formula  symmetry  system  theory  remark  result
Ti3AlC(001)/m-HfO2(001)/Ti3AlC(001) stack  -  added O atom (bonded to 1 Al at 1.86 Å and 2 Hf at 2.02 to 2.20 Å; 1.9 Å into the monoclinic HfO2(001) from the electrode's outer plane) at interstitial O (1.9 Å into the monoclinic HfO2(001) from the electrode's outer plane) in a stack  LAK ΔSCF on r2SCAN geometries  atoms' shifts narrowly missed their lab check; one small model of the interface; the stack's own moments are left out; the oxide's binding energies are probably too high  O 1s core-electron binding energy (CEBE) from the Fermi level, with one-line calibration to experiment 530.83 eV
rocksalt-structured Al0.67Sc0.33N with 2.08% of its cation sites taken by Ca and 2.08% by Si  -  zero external stress, random alloy modelled by one Al30Sc16SiCaN48 SQS  DFT (PBEsol)  not checked against measurements  unit-cell edge length a 4.226 Å
the gas-phase ligand exchange Sb(N(CH3)2)3 + AlCl3 → Sb(N(CH3)2)2Cl + Al(N(CH3)2)Cl2  -  -  ωB97X-D3(BJ)  -  new Sb–Cl bond length in the first product 2.39 Å; Sb–Cl Mayer bond order in the first product (new bond) 0.91; Hirshfeld charge of Sb in the first product 0.47 e; new Al–N bond length in the second product 1.75 Å; Mayer bond order (MBO) of the newly formed Al–N bond in the second product 1.25; charge on the aluminum centre in the second product by Hirshfeld partitioning 0.55 e
hafnium zirconate  Pc  defect pair of a F atom occupying an O lattice site and a W atom occupying a Hf lattice site, polar orthorhombic phase, Hf and Zr in alternate (001) planes, charge -1, spin 1, on the O site with 2 Hf and 1 Zr at a mean 2.11 Å, about C1 symmetry, nucleus: Zr with 7 O at 2.07 to 2.34 Å and 1 W at 2.81 Å, 2.81 Å from the atom with the most spin  HSE06 hybrid DFT  hardly checked against measurements for such a metal; the isotropic part lacks core polarization  Zr-91 spin-dipolar hyperfine constant A_dip (A∥ = A_iso + 2A_dip) 1.83 MHz
gas-phase protolysis SiH(N(CH3)2)3 + CH3OH → SiH(N(CH3)2)2(OCH3) + HN(CH3)2  -  -  PBE0-D3(BJ)//ωB97X-D3(BJ)  the same calculation in ωB97M-V missed its lab check on activation energies  ΔH‡ (298 K, singlet path, vs. separated reactants) 54.8 kJ/mol
zirconium(IV) oxide  Pca21  polar o-phase (b < c < a setting), (110)[001] shear, remaining stresses relaxed  HSE06 on r2SCAN geometries  on a coarse k-mesh that may miss the band edges  band gap at the r2SCAN maximum stress 5.44 eV
zinc-blende ZnS  F-43m  diffusion of the Cd_Zn-V_Zn complex, path: the lowest for long-range travel, charge -2  DFT (PBEsol)  a rival form or path lies close; not checked against measurements  ΔP_min, lowest principal value of the transition-state elastic dipole tensor less the orientational average of the ground-state one (P > 0 for expansion) -5.2 eV; second-largest eigenvalue of the migration dipole tensor P_sad − ⟨Pgs⟩, ground state averaged over its orientations, positive sign for dilation -1.2 eV; highest principal value of the activation elastic dipole tensor (saddle point minus orientation-averaged ground state, positive for expansion) 2.1 eV
densified amorphous SiO2  -  reaction Si-O + HCl → Si-Cl + H-O of one molecule with one Si-O bond, lowest found in a search over such bonds  r2SCAN+rVV10  barely checked against measurements; the glass is a bond-switching model; probably about 0.2 eV too low, to judge by coupled cluster on molecules; a higher saddle may lie on the way  transition state energy ETS (referenced to the free gas and pristine glass) 0.62 eV
MoO2Cl2* + H* → MoO2Cl* + HCl* step on Si-terminated MoSi2(112) (tetragonal phase) at 7.3 nm⁻² H precoverage  -  slab area 1.24 × 10⁻¹⁴ cm² per cell  harmonic transition-state theory on rev-vdW-DF2  this method missed its lab check on clean surfaces' barriers; the surface itself rearranges; the layer rearranges into a higher form than its reference, and a lower one may exist; an adsorbed state may be short-lived; it may split as it lands; the barrier may be far too high, as the path may not begin at the reactant's lowest pose; may be too fast, as any rise to the separated fragments isn't counted  200 °C forward rate constant per site at unit coverages, log10(k/s⁻¹) -16.8; 300 °C forward rate constant per site at unit coverages, log10(k/s⁻¹) -11.4; 400 °C forward rate constant per site at unit coverages, log10(k/s⁻¹) -7.7
periclase (magnesium monoxide)  -  defect pair of a Na atom occupying a Mg lattice site and a Sc atom occupying a Mg lattice site, net charge 0 e  r2SCAN meta-GGA  such values missed their lab check, which had only other elements  ΔEB(Mg 2p) relative to the perfect crystal (initial state, mean of 3 atoms 3.9 Å from the defect centre) -0.08 eV; defect-induced change in the 2p binding energy of one magnesium atom 4.4 Å from the center of the defect (initial-state model, relative to the perfect crystal) -0.10 eV
BH3* + F* → BH2* + HF* on Ru(0001) predosed to 11.8 F per nm²  -  slab area 1.02 × 10⁻¹⁴ cm² per cell  optB88-vdW//rev-vdW-DF2  the same calculation in rev-vdW-DF2 missed its lab check on clean surfaces' barriers; an adsorbed state may be short-lived; only an estimate, as no saddle converged  activation energy of the reverse reaction from the separately adsorbed products 2.42 eV
amorphous Ga2O3  -  H atom (neighbours Ga at 1.70 Å (which has 4 O), Ga at 1.71 Å (2 O); nearest O at 2.37 and 2.58 Å) at an O vacancy holding one H (charge 0; as H on metal; the missing O was bonded to 3 Ga; nearest metals Ga at 1.9 Å, Ga at 2.2 Å, Ga at 2.3 Å, Ga at 3.0 Å and Ga at 3.5 Å)  LAK on r2SCAN geometries  a learned potential made the glass; this form is never the stable one in HSE06  local s spin magnetization inside the PAW sphere 0.023 electrons
Ge interface diffusion at the Cu(111) ∥ TaN(0001) CSL interface (WC-type TaN, Ta termination)  -  4:3 lattice match, 30° rotation, strains of -0.6% and -0.6% in TaN  RPBE  the same calculation in r2SCAN missed its lab check; an idealized interface  Q along [-101] (formation + migration) 0.72 eV; Q along [1-21] (formation + migration) 0.72 eV
monoclinic HfO2(001) on amorphous SiO2  -  Hf atom (bonded to 6 O at 1.99 to 2.24 Å; 2.1 Å from the defect's centre; 1.1 Å into the monoclinic HfO2 from the interface) at an O vacancy (charge +2; 0.6 Å into the amorphous SiO2 from the interface) in a stack  HSE06 ΔSCF  atoms' shifts narrowly missed their lab check; one small model of the interface; the frozen core made Hf's shifts 21% too large in test molecules  Hf 4f core-level shift relative to the mean binding energy inside the defect-free monoclinic HfO2 1.35 eV
bilayer of a-HfO2 on top of a-InGaZn4O7  -  Zn atom (bonded to 3 O at 1.95 to 2.10 Å and 2 F at 2.07 to 2.17 Å; bonded to the added F; 1.1 Å into the amorphous InGaZn4O7 from the interface) at an O vacancy with added 2 F (charge 0; 1.3 Å into the amorphous InGaZn4O7 from the interface) in a stack  r2SCAN ΔSCF on HSE06 geometries  atoms' shifts narrowly missed their lab check; one small model of the interface  defect-induced shift in the Zn 2p binding energy of the same atom 0.41 eV
surface step N,N,N′,N′-tetramethylethylenediamine* → CH3N(CH3)CH2CHN(CH3)CH3* + H* on Co/Si-terminated CoSi2(110)  -  tmeda: tetramethylethylenediamine  harmonic transition-state theory on r2SCAN+rVV10//rev-vdW-DF2  the same calculation in rev-vdW-DF2 missed its lab check on barriers  log10 k_fwd (s⁻¹) at 200 °C 6.2; log10 k_fwd (s⁻¹) at 300 °C 7.6; log10 k_fwd (s⁻¹) at 400 °C 8.7; 300 °C reverse rate constant per site at unit coverages, log10(k/s⁻¹) 2.3; log10 γ at 300 °C, γ = reaction probability per gas-surface collision 0.0
the gas-phase ligand exchange HfH3I + BH3 → HfH4 + BH2I  -  -  ωB97X-D3(BJ)  -  r(Hf–I) of the reacting bond in the first reactant 2.66 Å; Mayer's bond order for the reacting hafnium-iodine bond in the first-listed reactant 1.17; Hf partial charge in the first reactant (Hirshfeld scheme) 0.66 e; length of the boron–hydrogen bond that reacts in the second reactant 1.20 Å; Mayer bond order of the second reactant's reacting boron–hydrogen bond 0.98; Hirshfeld atomic charge q(B) in the second reactant 0.18 e
reaction Ni(CO)* → Ni* + CO* on Ni-terminated δ-Ni2Si(100) (axes b < a < c) precovered with 15.3 Si per nm²  -  slab area 1.05 × 10⁻¹⁴ cm² per cell  r2SCAN+rVV10//rev-vdW-DF2  the same calculation in rev-vdW-DF2 missed its lab check on clean surfaces' barriers; the surface itself rearranges; the barrier may be far too high, as the path may not begin at the reactant's lowest pose  activation energy of the reverse reaction from the separately adsorbed products 0.20 eV
a-Si:H with 10 at.% H (H12Si108 model)  -  reaction Si-Si + HCl → Si-Cl + H-Si of one molecule with one Si-Si bond, Si bonded to 4 Si is attacked and Si bonded to 4 Si leaves, its back bonds at 62°, 111° and 138° to the one 2.29 Å bond chosen for a low TS  PBE0-D3(BJ) on r2SCAN+rVV10 geometries  a learned potential made the glass  theoretical gamma-point energy gap of the simulation cell before exposure to the molecule 2.23 eV; theoretical band gap Eg of the simulation cell (Γ point, pre-reactive complex) 2.23 eV
Ta(CH2)* → Ta* + CH2* on the N-terminated ε-TaN(10-11) surface  -  -  RPBE//rev-vdW-DF2  this method puts whole depositions too far uphill  ΔE_rxn (species adsorbed separately) 0.44 eV
h-boron nitride  P63/mmc  defect pair of an O atom occupying a N lattice site and a vacancy on the B sublattice, defect charge 0, spin quantum number S = 1, quasi-C2v symmetry, lattice fixed at experiment  r2SCAN on HSE06 geometries  -  spin population summed over all B atoms 0.02 electrons; spin population summed over all N atoms 1.93 electrons; spin population summed over all O atoms 0.05 electrons
diamond cubic Si  Fd-3m  S on Si's site next to Te on Si's site, charge +1, nearly C3v symmetry  RPBE at r2SCAN's lattice  -  mean S–Si distance over 3 neighbors of the defect S atom in a 64-site cell with one k-point 2.305 Å
N_O in amorphous In-Ga-Zn-O (In:Ga:Zn = 2:3:1)  -  average over sites  HISS  a learned potential made the glass; not checked against measurements, and a related check on crystals missed; a single hole may be bound too weakly  effective correlation energy U -0.09 eV
Ta adatom on TaSi2(10-12) (C40 structure, Si-terminated)  -  without reconstruction, thermodynamically most stable termination  DFT (PBEsol)  the same calculation in r2SCAN missed its lab check on pure metals' adatoms; its lowest form is Ta on Si's site plus Si adatom; a lower path may exist; uses lower magnetic states in which it wasn't relaxed; this ideal face wouldn't be stable in equilibrium  TS energy across [010] relative to the unreconstructed defect 2.22 eV